Formula	Symmetry	Case	Method	Remark	Result	lab value
LaBiSbO$_{6}$	P2$_{1}$/c, No. 14	-	r2SCAN+rVV10	-	formation enthalpy -2.14 eV atom⁻¹	-
CrFeGe	Pmmn	-	DFT-r2SCAN	-	magnetic moment 0.00 μB per atom	-
YFeAl	Pnma, No. 62	double counting: fixed, bands: pbesol, kelvin: 600	PBEsol+DMFT at 600 K with a fixed double counting	-	percentage of magnetic-ion-derived states at the poorer edge of the DMFT gap E$_{g}$, reported as 0 if E$_{g}$ is zero or set by a wide band 0.00 %	-
ZnAl2S4	P21	-	DFT-r2SCAN	-	density ρ 2.36 g cm⁻³; signed distance to the hull of all other phases (positive above) 128 meV/atom; atomisation energy per atom 4.00 eV atom⁻¹	ZnAl2S4 (wurtzite, P63mc): density 2.727 g/cm³ (calculated from lattice parameters)
Ca$_{4}$HfAs$_{4}$	R3, No. 146	-	DFT-r2SCAN	-	formation enthalpy -1.26 eV atom⁻¹	-
LaY$_{2}$AlO$_{6}$	Cmc2$_{1}$, No. 36	-	DFT-r2SCAN	-	shear modulus G 59 GPa; elastic modulus 155 GPa	-
SrY3HfN5	C2/c	-	DFT-r2SCAN	-	formation enthalpy -1.81 eV atom⁻¹	-
Sc2SnTe5	Cm	-	r2SCAN+rVV10	-	formation enthalpy -0.93 eV atom⁻¹	-
YGe$_{3}$N$_{5}$	P2$_{1}$2$_{1}$2$_{1}$, No. 19	-	DFT-r2SCAN	-	V/N 12.8 Å^3/atom	-
Mg$_{2}$WSe$_{5}$	P$\bar{1}$, No. 2	-	r2SCAN+rVV10	-	magnetic moment 0.00 μB per atom	-
CeScCdH$_{7}$	C2/m, No. 12	-	r2SCAN+rVV10	the magnetic order is undecided	maximum magnetic moment on an individual atom 0.79 μ_B; μ$_{0M}$ 0.10 T; spin polarization ratio at the Fermi energy (absolute value) 59 %; energy by which FM order is favored over the best competing order 1 meV per magnetic atom	-
AlN	F-43m	-	DFT-r2SCAN	-	density ρ 3.26 g cm⁻³; signed distance to the hull of all other phases (positive above) 24 meV/atom; atomisation energy per atom 5.80 eV atom⁻¹	AlN (P63mc): density 3.3 g/cm³ (ceramic, AlN > 97%), cohesive energy 5.76 eV per atom (heats of formation)